Calculated properties

| compound | symmetry | system | functional | remark | formation enthalpy [eV/atom] | experiment |
|---|---|---|---|---|---|---|
| MnCl2 | P-3m1 | - | PBE+D2 | not the ground state | -1.15 | MnCl2 (R-3m): formation enthalpy = -482.3 kJ/mol (298 K) |
| tetragonal Ba2O6PbTi | P4/mmm | - | PBEsol | - | -2.46 | - |
| TaMoTe4 | - | sheet | r2SCAN+rVV10 | doubtful: it includes the strain energy of another functional's geometry | -0.24 | - |
| orthorhombic NZnZr3 | Cmcm | - | optB88-vdW | doubtful: it includes the strain energy of another functional's geometry | -1.09 | - |
| cubic perovskite lead hafnate | - | - | PBEsol | doubtful | -2.63 | - |
| cubic CuNi2W | Fm-3m | - | PET-OMat-S (machine-learned potential) | - | 0.11 | - |
| orthorhombic CoMnNiPt | Pmmm | - | PBE | doubtful: it includes the strain energy of another functional's geometry | -0.11 | - |
| MgCdTe2 | I-42d | - | PBEsol | - | -0.60 | - |
| tetragonal GeP4Si2Zn | I-4 | - | PBE | - | -0.08 | - |
| trigonal CdS3Zn2 | P3m1 | - | MACE-MPA-0 (machine-learned potential) | - | -0.73 | - |
| HfVO4 | I-4m2 | - | optB88-vdW | doubtful: it includes the strain energy of another functional's geometry | -3.19 | - |
| LiLaO2 | P4/mmm | - | PBE+D3(BJ) | - | -2.82 | - |